Simulation summary

Calculations on a surface Co atom (bonded to 9 Co, and to C of the adsorbate; 0.1 Å above the adsorbate-free surface's top heavy atom; one of 2 alike) beside reacted RuCp2 (split into C10H9Ru (on Co) and H (on Co)) on clean Co(0001) (adsorbate coverage of 1.19 per nm²) with r2SCAN+rVV10 (remark: other products may be lower) yield a shortest bond length Co-Co of 2.41 Å, a longest bond length Co-Co of 2.50 Å and a bond length Co-C (to the adsorbate) of 2.33 Å.